Calculated properties

## H-terminated Si(001)-(2×1) under +3.0% in-plane strain, reaction Si3H8(g) + H* → SiH3* + Si2H6(g) (exchange with a surface group; the molecule's Si atom gives one of its own H atoms to the leaving group, and takes the surface's) at a surface Si atom, surface supercell of 2.51 nm²
r²SCAN+rVV10 results
remark: not checked against measurements
activation energy with respect to the adsorbed reactant: 1.88 eV
E<sub>TS</sub> − E(separated reactants): 1.43 eV
reverse barrier from the adsorbed products: 1.91 eV
overall energy barrier including desorption (largest rise from any state to a later one): 1.88 eV

## α-cristobalite SiO2(101) with 4.9 single silanols per nm², etch step (*O)3SiCl + HF(g) → (*O)3SiF + HCl(g) (HF replacing Cl), 1.63 nm² cell
HSE06-D3(BJ)//r²SCAN+rVV10 results
remark: r2SCAN+rVV10 missed its lab check on barriers; a higher saddle may lie on the way
reaction barrier measured from the adsorbed initial state: 1.92 eV
energy of the transition state with respect to the infinitely separated reactants: 1.24 eV
reverse barrier from the adsorbed products: 2.01 eV